First-principles data

## TaNbAsP (Imm2, no. 44), (010)-oriented surface, 3.4 Å thick film
PET-OMat-S (machine-learned potential) results
surface energy σ: 1.8 J/m^2

## W3Mo2 (C2/m, no. 12), (001)-oriented surface, 14.9 Å thick film
DFT (r2SCAN) results
surface energy σ: 3.6 J/m^2

## NaCl-type LaSe, (110)-oriented surface, 4.3 Å thick film
r2SCAN+D3(BJ) results
surface energy σ: 1.1 J/m^2

## cubic ScN, (001)-oriented surface, 13.6 Å thick film
rev-vdW-DF2 results
surface energy σ: 1.5 J/m^2

## WTi5C6 (C2/m, no. 12), (100)-oriented surface, 19.2 Å thick film
DFT (LDA) results
surface energy σ: 2.1 J/m^2

## MgZn3O4 (Cm, no. 8), (010)-oriented surface, 6.5 Å thick film
DFT-PBEsol results
surface energy σ: 1.1 J/m^2

## fcc Co, (110)-oriented surface, 8.7 Å thick film
DFT (r2SCAN) results
remark: doubtful: it includes the strain energy of another functional's geometry
surface energy σ: 2.8 J/m^2
lab value: Co (Fm-3m): mean surface energy = 2.282 J/m² (high temperature, near melting point)

## NiWO4 (P2/c, no. 13), (001)-oriented surface, 7.3 Å thick film
SevenNet-l3i5 (machine-learned potential) results
remark: not the ground state
surface energy σ: 1.2 J/m^2

## GaAlSb2 (Pmc21), (010) surface, 22.5 Å film
DFT-PBEsol results
surface energy σ: 0.5 J/m^2

## ZnSiN2 (R3m, no. 160), (11-20)-oriented surface, 4.5 Å thick film
PBE+D3(BJ) results
remark: doubtful: it includes the strain energy of another functional's geometry
surface energy σ: 1.7 J/m^2

## tetragonal CsHF2, (100)-oriented surface, 6.1 Å thick film
CHGNet 0.3.0 (machine-learned potential) results
surface energy σ: 0.1 J/m^2

## TaNbN2 (P-6m2, no. 187), (11-20)-oriented surface, 8.8 Å thick film
DFT (LDA) results
remark: doubtful: it includes the strain energy of another functional's geometry
surface energy σ: 3.8 J/m^2